First-principles data

FeAl6 (Cmcm), Ta substituting for Al (site 2 of 3), 1 in 24 by AM05 (remark: doubtful: it includes the strain energy of another functional's geometry) -> substitution energy 0.03 eV
Y5AuSe4 (#87), Zr_{Y} defect (next to 2 Au and 4 Se), 1-in-20 replacement by DFT (PBEsol) -> substitution energy 1.04 eV
4Hb-TaSe2 (#194), In_{Ta} defect (site 1 of 2), 1-in-16 replacement by HSE06+D3(BJ) (remark: doubtful: the cells may differ in a second way, such as a distortion that only some of them made, so their differences needn't come from the stated change) -> substitution energy 2.29 eV
Rh6SnSb (Fm-3m), In substituting for Sn, 1 in 4 by PET-OMat-S (machine-learned potential) -> substitution energy 0.57 eV
γ-TiAl, Zr_{Ti} defect, 1-in-16 replacement by r2SCAN+SOC (remark: doubtful: it includes the strain energy of another functional's geometry) -> substitution energy 0.10 eV
ZrTe5 (#63), Bi_{Zr} defect, 1-in-6 replacement by rVV10 (remark: doubtful) -> substitution energy 3.36 eV
wurtzite InAs (#186), Si_{In} defect, 1-in-18 replacement by DFT (PBEsol) (remark: doubtful) -> substitution energy 0.85 eV
MgSeO4 (#62), Zn_{Mg} defect, 1-in-8 replacement by HSE06 hybrid DFT -> substitution energy 3.04 eV
AgInTe2 (#33), Cd_{In} defect, 1-in-8 replacement by DFT (PBEsol) -> substitution energy 0.34 eV
Hf2S (#164), Zr_{Hf} defect, 1-in-18 replacement by PET-OMat-S (machine-learned potential) -> substitution energy -0.15 eV
chalcopyrite CdSiAs2 (#122), Ag_{Si} defect, 1-in-8 replacement by r2SCAN+rVV10 -> substitution energy 2.52 eV
Fe6CoGe (#166), Al_{Fe} defect (next to 3 Co, 10 Fe and 1 Ge), 1-in-24 replacement by r2SCAN meta-GGA -> substitution energy -0.57 eV
Cs4Cu2SbBi (#38), Mg_{Cu} defect, 1-in-8 replacement by HSE06 hybrid DFT (remark: doubtful: it includes the strain energy of another functional's geometry) -> substitution energy 0.73 eV
CaTi2O4 (#63), Mo_{Ti} defect, 1-in-12 replacement by DFT (PBEsol) -> substitution energy 3.63 eV
Ruddlesden–Popper Sr3Ti2O7 (I4/mmm), Zr substituting for Ti, 1 in 8 by r2SCAN+D3(BJ)-ATM -> substitution energy -0.07 eV
Sc2RhGa8 (#65), Ta_{Sc} defect, 1-in-6 replacement by BEEF-vdW (remark: doubtful: it includes the strain energy of another functional's geometry) -> substitution energy 1.97 eV